Ta$_{15}$Ru in Pm-3m, cubic by r²SCAN -> density of states within about 0.4 eV of the Fermi level 1.128 states/eV per atom
TiV$_{3}$In$_{2}$Si$_{2}$ in P3m1, trigonal by r²SCAN -> density of states within about 0.2 eV of the Fermi level 0.457 states/eV per atom, spin polarisation near the Fermi level -7.07 %, largest spin moment on one atom 0.910 μB
YGaBr$_{6}$ in Fm-3m, cubic by SevenNet-0 (machine-learned potential) -> longitudinal speed of sound in a polycrystal 3.689 km/s, transverse speed of sound in a polycrystal 2.012 km/s, elastic Debye temperature 196.2 K
MnFe$_{3}$Co$_{3}$Pt in P4mm, tetragonal, -2% equibiaxial strain in (001) by GGA-PBEsol (remark: not the ground state) -> density of states within about 0.2 eV of the Fermi level 1.157 states/eV per atom, spin polarisation near the Fermi level 7.27 %, largest spin moment on one atom 2.879 μB, orbital moment of the most magnetic element 0.095 μB, energy relative to the unstrained cell 8.073 meV/atom, mean in-plane stress, positive in tension -5.849 GPa
Rh$_{4}$CoSi$_{2}$ in R-3m, rhombohedral by AM05 -> net magnetic moment 0.3 μB/atom
In4Al3P6Sb in R3m by GGA-PBEsol -> calculated smallest direct gap 0.366 eV
TiWAl$_{6}$ in C2/m, monoclinic by PET-OMat-S (machine-learned potential) (remark: without LO-TO splitting) -> highest zone-center phonon frequency 367 cm-1
layered LiNiO$_{2}$, at p = 2 GPa by r²SCAN -> density of states within about 0.2 eV of the Fermi level 0.530 states/eV per atom, mean Fermi velocity 1.818 10⁵ m/s, spin polarisation near the Fermi level 100 %, largest spin moment on one atom 0.938 μB